## Sc3GaS6 (space group R3)
DFT-r2SCAN results
theoretical density: 3.22 g/cm^3
energy above the lowest-energy combination of other phases: 103 meV atom⁻¹
E_coh per atom: 5.01 eV per atom

## CsHgS₃Tm (space group Cmcm)
r2SCAN+rVV10 results
remark: 4f moments left out
net spin moment: 0.00 μB per atom